reaction Al(acac)(CH3)2* → Al(acac)(CH3)* + CH3* on Al/Ru-terminated RuAl(110), acac: acetylacetonate; harmonic transition-state theory on r2SCAN+rVV10//rev-vdW-DF2 (remark: the same calculation in rev-vdW-DF2 missed its lab check on barriers; the slab's lower magnetic state isn't used); base-10 logarithm of the forward reaction rate constant in s⁻¹ at 200 °C: 12.0; base-10 logarithm of the forward reaction rate constant in s⁻¹ at 300 °C: 12.1; base-10 logarithm of the forward reaction rate constant in s⁻¹ at 400 °C: 12.1; lg(k_rev/s⁻¹) at 300 °C, site-normalised, unit coverages: 9.3; log10 of the reaction probability per gas-surface collision at 300 °C: 0.0
beta-Ga2O3 (010) (clean surface), F atom (bonded to Mo, and to Ga of the surface; one of 3 alike) of intact adsorbed MoF6, θ = 0.73 nm⁻²; HSE06 ΔSCF on r2SCAN+rVV10 geometries (remark: not checked against measurements; the surface is metastable, as it has a lower form; partly dissociated, with a bond stretched by over 18%; at best metastable, as a reacted form is lower; a bond of the surface opens); F 1s binding energy minus that of F bonded to Mo in gaseous MoF6: -2.21 eV
the reaction Si3H8* → SiH3SiH2SiH2* + H* on Si-terminated tetragonal WSi2(112) precovered with 9.6 Si per nm², 1.24 nm² cell; harmonic transition-state theory on RPBE//rev-vdW-DF2 (remark: the reactant is unbound in this method, so this means little); base-10 logarithm of the forward reaction rate constant in s⁻¹ at 200 °C: 7.4; base-10 logarithm of the forward reaction rate constant in s⁻¹ at 300 °C: 8.2; base-10 logarithm of the forward reaction rate constant in s⁻¹ at 400 °C: 8.7
hafnium(IV) silicate (HfSiO4) (space group I4_1/amd, tetragonal), antisite silicon on the hafnium sublattice complexed with aluminum at the silicon position, charge -1, atom: Al with 4 O at 1.74 to 1.78 Å, part of the defect; r2SCAN ΔSCF (remark: such values missed their lab check, which had only other elements); Al 2p binding energy minus that of aluminum substituting for silicon in charge state -1: 0.69 eV; Al 2p BE shift due to initial-state effects, relative to the Al-on-Si defect at q = -1: 0.64 eV; final-state screening term in ΔEB(Al 2p) relative to Al_Si(q = -1): 0.05 eV
*Mo(CH2CHCHCH2)3 → *Mo(CH2CHCHCH2)2(CH2CHCCH2) + *H on Mo(110) predosed with oxygen to 11.4 atoms nm⁻², cell cross-section 1.75 nm^2; harmonic transition-state theory on rev-vdW-DF2 (remark: this method missed its lab check on clean surfaces' barriers; the layer has a lower arrangement that the search missed; the barrier may be far too high, as the path may not begin at the reactant's lowest pose; the layer rearranges into a higher form than its reference, and a lower one may exist; may be too fast, as any rise to the separated fragments isn't counted); base-10 logarithm of the forward reaction rate constant in s⁻¹ at 200 °C: 0.3; base-10 logarithm of the forward reaction rate constant in s⁻¹ at 300 °C: 2.6; base-10 logarithm of the forward reaction rate constant in s⁻¹ at 400 °C: 4.2
pristine NiAl (110) facet, surface Al atom (bonded to 6 Ni and 2 Al, and to Cl of the adsorbate; 0.1 Å above the adsorbate-free surface's top heavy atom) beside intact adsorbed WOCl4, θ = 1.08 nm⁻²; r2SCAN+rVV10 (remark: partly dissociated, with a bond stretched by over 18%); minimum bond distance r_min(Al–Ni): 2.49 Å; longest Al-Ni bond distance: 2.63 Å; minimum Al–Al bond length: 2.88 Å; max. Al-Al bond distance: 2.90 Å; r(Al_surf–Cl_ads): 2.27 Å
niobium trialuminide (NbAl3) (space group I4/mmm, tetragonal), iron at the aluminum position, most favorable crystallographically distinct site; optB86b-vdW on r2SCAN geometries (remark: not checked against measurements); defect formation energy of dissolved Fe, chemical potentials fixed by bulk Fe and bulk Al: 1.33 eV
indium monophosphide (InP), ruthenium at the indium position, charge +1, atom: P with 1 Ru at 2.27 Å and 3 In at 2.63 Å, 2.3 Å from the defect; HSE06 ΔSCF on r2SCAN geometries (remark: such values missed their lab check, which had only other elements; one k-point can split like atoms by about 0.3 eV); P 2p XPS chemical shift relative to the defect-free host: 0.60 eV
Ga-Zn-O in the amorphous phase (Ga:Zn at. ratio 2:1), Ga atom (bonded to 4 O at 1.81 to 1.87 Å) (the 3rd highest in coupling of 4 such), pristine structure from quench run 6; r2SCAN (remark: such values missed their lab check; a learned potential made the glass); ⁷¹Ga quadrupolar coupling constant C_Q: -13.6 MHz; quadrupolar asymmetry: 0.46
P21/c HfO2 with 6.25% La on the cation sublattice, 1.56% compensating vacancies on the O sublattice and sequential dopant filling of adjacent (010) cation planes (indexed in the polar cell), Hf30La2O63 supercell, zero stress; r2SCAN+rVV10; mean La charge state from Bader partitioning, positive for electron loss: 2.14 e; mean Hf charge state from Bader partitioning, positive for electron loss: 2.72 e; mean O charge state from Bader partitioning, positive for electron loss: -1.36 e
reaction Ir(MeCp)(chd)* → Ir(cyclo[C(CH2)CHCHCHCH])(chd)* + H* on Ir(211) precovered with 7.7 CO per nm², 1.82 nm² cell, chd: 1,3-cyclohexadiene; harmonic transition-state theory on optB88-vdW//rev-vdW-DF2 (remark: the same calculation in rev-vdW-DF2 missed its lab check on clean surfaces' barriers; an adsorbate's ring lies on the surface, and has nearly left its metal; may be too fast, as any rise to the separated fragments isn't counted); base-10 logarithm of the forward reaction rate constant in s⁻¹ at 200 °C: 7.3; base-10 logarithm of the forward reaction rate constant in s⁻¹ at 300 °C: 8.2; base-10 logarithm of the forward reaction rate constant in s⁻¹ at 400 °C: 8.9
a 4-atom Ta cluster on bare β-Si3N4(0001), lowest form found, unreacted with the surface; r2SCAN+rVV10 (remark: this method missed its lab check; an atom lies within the surface; rests on an intact structure that is metastable against reacting with the surface; the surface is metastable, as it has a lower form); formation energy per atom with respect to bulk metal: 0.64 eV; average binding energy per atom of the supported cluster, free-atom reference (positive = bound): 7.66 eV; fragmentation energy into adsorbed clusters of 2 and 2 atoms: 0.07 eV